mBJ gives MgO₈P₂Sn [C2/m] a computed band gap of 4.87 eV. DD-r²SCANH predicts that BiLaO₆Zn₂ [R3̄] has a computed band gap of 4.20 eV. HSE predicts that Cd₃SeTe₄Zn₂ [Cm] (at 1.5 GPa) has a computed band gap of 1.62 eV. r²SCAN predicts that InAl2B2Sb4As [Imm2] has a computed band gap of 0.54 eV. LDA+U gives BiCl₆Cr [C2] (parallel spin alignment) a computed band gap of 1.36 eV. mBEEF gives MoFe2Ge [Ama2] a computed band gap of 0.00 eV. HSE gives ordered Sr₀.₂₅Ca₀.₇₅Po [Pm3̄m] a computed band gap of 2.16 eV. r²SCAN+D3(BJ) predicts that AlGaNSb [P3m1] has a computed band gap of 0.00 eV. GGA-PBEsol gives BMn₃ [Pnma] (lattice parameters set to Mn₃C values) a computed band gap of 0.00 eV. GGA-PBEsol predicts that Gd₃MgO [R3̄m] has a computed band gap of 0.00 eV. LDA predicts that Mo₂Si [P6̄2m] (lattice parameters set to Fe₂Si values) has a computed band gap of 0.00 eV. TASK predicts that CoNi4Ag3 [Cmmm] has a computed band gap of 0.00 eV. rVV10 gives Br₄Fe [I4̄2m] a computed band gap of 0.00 eV. r²SCAN predicts that KSe₂Yb [P6₃/mmc] (remark: 4f levels left out) has a computed band gap of 2.44 eV. PBEsol+DMFT predicts that Ca₂IrNi₃P₄ [P4̄m2] (at 8 GPa) has a computed band gap of 0.00 eV. r²SCAN gives Al₂SSe₂ [I4₁md] (uniaxial strain ε = -3.6% along [110]) a computed band gap of 3.14 eV. rMS-RPBEl gives Ag2BiGaSe4 [C2/m] (on the lattice of Ag2BiInSe4) a computed band gap of 0.00 eV. rMGGAC predicts that Co₂NbSn [Fm3̄m] has a computed band gap of 0.00 eV. HSE gives Sc2SbSe [R-3m] (-3.6% biaxial strain in the (11-20) plane) a computed band gap of 0.00 eV. HSE predicts that Mg₂Mn₂S₃Se [Cm] has a computed band gap of 3.09 eV. PBE0 gives AsBi₂K₈Rb₄Sb [Imm2] (at 4 GPa) a computed band gap of 1.56 eV. HSE predicts that CrFeIr₂ [Pmmm] (biaxially strained by +3% in the (001) plane) has a computed band gap of 0.00 eV. HSE03 gives InGaAl2N4 [P3m1] a computed band gap of 2.11 eV. HSE predicts that Br₂Cl₂H₂LiRb [P1] has a computed band gap of 5.47 eV.